| crystal | case | functional | remark | base-10 logarithm of the unimolecular rate constant from the adsorbed state in s⁻¹ at 250 °C |
|---|---|---|---|---|
| amorphous SiO$_{2}$ film surface with an areal OH density of 4.1/nm² | reaction O-H* + RuO4 → O-RuO3(OH)* at a full inhibitor layer of trimethoxy(propyl)silane (bound by Si(nPr)(OMe)3 + H* → SiC5H13O2* + CH4O; 2.8 per nm²), surface cell area 1.45 nm², p = 10 Pa | transition-state theory on rev-vdW-DF2//r²SCAN+rVV10 | not checked against measurements; an unconfirmed saddle; one patch of a glass that a learned potential made; the slab has a lower form; with estimated vibrations | -6.3 |